AgAuAl in Fmm2 by RPA@r²SCAN (remark: doubtful: it includes the strain energy of another functional's geometry) → E_mix (ref. Au2Al and Ag2Al, both I4/mmm) -32.44 meV atom⁻¹
orthorhombic Al2Au3Ag in Amm2 by WC (remark: doubtful: it includes the strain energy of another functional's geometry) → E_mix (ref. Au2Al and Ag2Al, both I4/mmm) -16.99 meV atom⁻¹